With r2SCAN+rVV10, we obtain for monoclinic Ga4GeO8(001) covered by cubic CoSi(110) a shortest nearest-neighbour distance across the interface of 1.61 Å and an interface dipole of -0.462 eV.

With r2SCAN+rVV10, we obtain for Pm-3m LuMg(100) on R-3c Ga2O3(01-12) a shortest nearest-neighbour distance across the interface of 2.12 Å and an interface dipole of -0.392 eV.

With r2SCAN+rVV10, we obtain for Pm-3m FeCo(110) on F-43m CdS(110) a shortest nearest-neighbour distance across the interface of 2.35 Å and an interface dipole of 0.510 eV.

With r2SCAN+rVV10, we obtain for I41/amd Sn(100) on F-43m SiGe(110) a shortest nearest-neighbour distance across the interface of 2.62 Å and an interface dipole of -0.851 eV.

With r2SCAN+rVV10, we obtain for HfO2(100) (Pca21) covered by cubic ZrN(100) a shortest nearest-neighbour distance across the interface of 2.12 Å and an interface dipole of -1.81 eV.

Calculations on cubic GaP(111)A covered by cubic Al(111), fit 4 with r2SCAN+rVV10 yield a shortest nearest-neighbour distance across the interface of 2.29 Å and an interface dipole of -0.947 eV.

With r2SCAN+rVV10, we obtain for tetragonal CaWO4(101) covered by cubic Ag(111) a shortest nearest-neighbour distance across the interface of 2.44 Å and an interface dipole of 0.926 eV.

Calculations on cubic BeSe(100) covered by tetragonal Fe2B(001) with r2SCAN+rVV10 yield a shortest nearest-neighbour distance across the interface of 2.05 Å and an interface dipole of -1.09 eV.

With r2SCAN+rVV10, we obtain for Fm-3m Au(110) on P21/c TlAsS2(10-1), fit 3 a shortest nearest-neighbour distance across the interface of 2.38 Å and an interface dipole of 0.971 eV.

With r2SCAN+rVV10, we obtain for P-6m2 MoP(10-10) on Pca21 ZrO2(100) a shortest nearest-neighbour distance across the interface of 1.65 Å and an interface dipole of 0.872 eV.

With r2SCAN+rVV10, we obtain for tetragonal AlInAs2(100) [zincblende (110)] covered by tetragonal NbP(101) a shortest nearest-neighbour distance across the interface of 2.28 Å and an interface dipole of 0.186 eV.

Calculations on Pm-3m ZrIr3(111) on P63/mmc MoS2(0001) with r2SCAN+rVV10 yield a shortest nearest-neighbour distance across the interface of 2.32 Å and an interface dipole of 0.0738 eV.

With r2SCAN+rVV10, we obtain for orthorhombic Ag2SO4(001) covered by hexagonal Be(0001) a shortest nearest-neighbour distance across the interface of 1.66 Å and an interface dipole of 0.434 eV.

With r2SCAN+rVV10, we obtain for hexagonal AgCoO2(0001) covered by cubic Pt(111) a shortest nearest-neighbour distance across the interface of 2.69 Å and an interface dipole of 1.81 eV.

Calculations on rhombohedral Ba2NF(10-14) covered by cubic Au(100) with r2SCAN+rVV10 yield a shortest nearest-neighbour distance across the interface of 2.18 Å and an interface dipole of 3.07 eV.

Calculations on hexagonal CdS(11-20) covered by cubic RhSi(110) with r2SCAN+rVV10 yield a shortest nearest-neighbour distance across the interface of 2.15 Å and an interface dipole of 0.443 eV.